HSE06+BSE gives β-Si3N4 [P63/m] (+1% biaxial strain in the (0001) plane) a binding energy of the lowest direct exciton of 0.429 eV and a refractive index at 589 nm with excitons of 2.061. Experiment gives Si3N4 (β, P63/m) a refractive index of 2.05 (at 589 nm, least principal value, depends strongly on additives or impurities). Experiment gives unstrained Si3N4 (γ, spinel, Fd-3m) an exciton binding energy of 0.65 eV (approximate).